Computed values

With r2SCAN+rVV10, we obtain for a C atom (in C2H5Zn; bonded to 2 H, C and Zn) of the adsorbed product of the step S-H* + ZnEt2 → S-ZnEt* + C2H6 on zinc-blende ZnS(110) with a monolayer of H2S (one per top-layer Zn) that is one-third dissociated to SH and H (coverage 0.82 per nm²) (remark: the surface is metastable, as it has a lower form; the product may have lower forms) a minimum C–H bond length of 1.09 Å, a maximum C–H bond length of 1.10 Å, a C-C bond distance of 1.53 Å, a C–Zn bond length of 1.97 Å and a height relative to the topmost heavy atom of the surface before adsorption of 1.8 Å.